First-principles data

crystal & space group & system & measured & theory & result \\
\hline
Zr$_{2}$WMoN$_{4}$ & Cm & (001)-plane biaxial strain: -1% & - & DFT (r2SCAN) & cell length a 12.58 angstrom; b lattice parameter 2.961 angstrom; lattice parameter c 5.134 angstrom; crystal density 9.780 g/cm3; ⟨d$_{NN}$⟩ 2.195 angstrom; minimum distance from Zr to its nearest neighbors 2.230 angstrom \\
ZrNb4C2N3 & R3m & - & - & DFT-PBEsol & cell length a 3.143 angstrom; lattice parameter c 38.56 angstrom; crystal density 7.989 g/cm3; ⟨d$_{NN}$⟩ 2.202 angstrom; minimum distance from Nb to its nearest neighbors 2.179 angstrom; longest Nb bond length in the first coordination shell 2.253 angstrom \\
GaAl$_{4}$Sb$_{5}$ & Imm2 & uniaxial [010] strain of +1% & - & DFT-PBEsol & cell length a 4.358 angstrom; b lattice parameter 21.99 angstrom; lattice parameter c 6.121 angstrom; crystal density 4.452 g/cm3; ⟨d$_{NN}$⟩ 2.665 angstrom; minimum distance from Al to its nearest neighbors 2.670 angstrom \\
InGaSe$_{2}$ & R3m & uniaxial [1$\bar{1}$00] strain of +1.5% & - & r²SCAN+D3(BJ) & cell length a 3.920 angstrom; lattice parameter c 24.61 angstrom; crystal density 5.260 g/cm3; ⟨d$_{NN}$⟩ 2.557 angstrom; minimum distance from In to its nearest neighbors 2.613 angstrom; longest In bond length in the first coordination shell 2.620 angstrom \\
In$_{2}$PI & P3m1 & - & - & PBE+D3(BJ) & cell length a 4.091 angstrom; lattice parameter c 23.74 angstrom; crystal density 5.610 g/cm3; ⟨d$_{NN}$⟩ 2.861 angstrom; minimum distance from I to its nearest neighbors 3.070 angstrom; longest I bond length in the first coordination shell 3.169 angstrom \\
AgAuRe2O8 & I-4 & - & - & DFT-PBEsol & cell length a 5.392 angstrom; lattice parameter c 11.17 angstrom; crystal density 8.239 g/cm3; ⟨d$_{NN}$⟩ 1.863 angstrom \\
Bi$_{3}$Sb & Pm & uniaxial [001] strain of +1.5% & - & DFT-PBEsol & cell length a 4.631 angstrom; b lattice parameter 4.465 angstrom; lattice parameter c 6.558 angstrom; crystal density 9.185 g/cm3; ⟨d$_{NN}$⟩ 3.011 angstrom; minimum distance from Sb to its nearest neighbors 2.983 angstrom \\
Zn$_{2}$SSe & P3m1 & uniaxial [0001] strain of -0.5% & - & DFT-PBEsol & cell length a 3.890 angstrom; lattice parameter c 19.00 angstrom; crystal density 4.838 g/cm3; ⟨d$_{NN}$⟩ 2.360 angstrom; minimum distance from S to its nearest neighbors 2.312 angstrom; longest S bond length in the first coordination shell 2.357 angstrom \\
Er$_{3}$Mn$_{6}$Ge$_{2}$ & Im$\bar{3}$m & - & - & DFT-PBE & cell length a 9.046 angstrom \\
Mn$_{2}$FeCo & Pmmm & (001)-plane biaxial strain: +1.5% & - & DFT (LDA) & cell length a 2.736 angstrom; b lattice parameter 3.959 angstrom; lattice parameter c 3.908 angstrom; crystal density 8.812 g/cm3; ⟨d$_{NN}$⟩ 2.385 angstrom; minimum distance from Fe to its nearest neighbors 2.385 angstrom \\
2H-SiC & P63mc & at 10 GPa & SiC (2H wurtzite, P63mc) at ambient pressure: density = 3.2 g/cm³ (single crystal, X-ray density, X-ray diffraction); SiC (α, wurtzite, P63mc) at ambient pressure: a = 3.081, c = 5.039 Å & DFT-PBE & cell length a 3.048 angstrom; lattice parameter c 5.000 angstrom; crystal density 3.310 g/cm3; ⟨d$_{NN}$⟩ 1.866 angstrom; minimum distance from Si to its nearest neighbors 1.866 angstrom; longest Si bond length in the first coordination shell 1.879 angstrom \\
barium strontium hafnium oxide (BaSrHf₂O₆) & Imm2 & pressure: 5 GPa & - & DFT (r2SCAN) & cell length a 5.797 angstrom; b lattice parameter 8.159 angstrom; lattice parameter c 5.816 angstrom; crystal density 8.185 g/cm3; ⟨d$_{NN}$⟩ 2.171 angstrom; minimum distance from Ba to its nearest neighbors 2.649 angstrom \\